First-principles data

[HSE06 on r²SCAN+rVV10 geometries] a (100) superlattice of rutile TiO2 and SnO2, 7 and 1 cation planes in turn, stress-free (remark: not checked against measurements; the rutile cell can't hold a distortion that may lower it): energy relative to 0.875 rutile TiO2 + 0.125 rutile SnO2 = 29.9 meV per formula unit